First-principles data

At the DFT (r2SCAN) level, ZrTaC2 (P-6m2) (on the lattice of ZrWC2) shows a calculated energy gap of 0.0 eV. According to DFT-PBEsol, GaAlSb2 (R-3m) has an atomic volume of 23 Å^3/atom.